Simulation summary

We ran GGA-PBEsol on NiRh<sub>2</sub> (Immm, orthorhombic) and found that its Hill-averaged Poisson ratio is 0.293, its polycrystalline longitudinal elastic wave velocity v<sub>l</sub> is 6.208 km s⁻¹, its aggregate shear-wave velocity V<sub>S</sub> is 3.362 km s⁻¹ and its Debye temperature from elastic wave velocities is 480.7 K.
We ran GGA-PBEsol on CrAl4 (Im-3m) and found that its Hill-averaged Poisson ratio is 0.203, its polycrystalline longitudinal elastic wave velocity v<sub>l</sub> is 7.930 km s⁻¹, its aggregate shear-wave velocity V<sub>S</sub> is 4.841 km s⁻¹ and its Debye temperature from elastic wave velocities is 607.8 K.
We ran LDA on Ti<sub>3</sub>Cu (Pm-3n, cubic) and found that its Hill-averaged Poisson ratio is 0.319, its polycrystalline longitudinal elastic wave velocity v<sub>l</sub> is 6.124 km s⁻¹, its aggregate shear-wave velocity V<sub>S</sub> is 3.159 km s⁻¹ and its Debye temperature from elastic wave velocities is 432.4 K.
We ran vdW-DF-cx on InHgF<sub>3</sub> (Pm-3m, cubic) and found that its Hill-averaged Poisson ratio is 0.407.